Ti-site La in amorphous TiN, mean over sites / PBEsol on r2SCAN geometries (remark: not checked against measurements; a learned potential made the glass; sites were chosen for an easy hop of the host's atom) / Em (hop into adjacent Ti vacancy): 0.77 eV
Ti-site Mo in amorphous Ti₃₈B₂₅N₃₇, mean over sites / r2SCAN (remark: not checked against measurements; a learned potential made the glass; the electronic state varies in some hops; sites were chosen for an easy hop of the host's atom) / Em (hop into adjacent Ti vacancy): 1.71 eV / vacancy-assisted diffusion activation energy measured from the Ti self-diffusion value (difference of migration barriers, less the binding to the vacancy): 0.72 eV